{"compound": "hexagonal close-packed iridium", "lab value": "Ir (Fm-3m): longitudinal speed of sound = 5.38 km/s (298 K); Ir (fcc, Fm-3m): Poisson's ratio = 0.262 (298 K, annealed), transverse speed of sound = 3050 m/s", "method": "PBEsol", "elastic stiffness coefficient c33 [GPa]": 661.9, "elastic stiffness coefficient c44 [GPa]": 107.6, "maximum zone-centre vibrational frequency of the computational cell [cm^-1]": 205.8, "Poisson's ratio (Voigt–Reuss–Hill average)": 0.319, "longitudinal wave velocity of the polycrystalline aggregate [km/s]": 5.163, "speed of sound (shear waves, polycrystal) [km/s]": 2.664}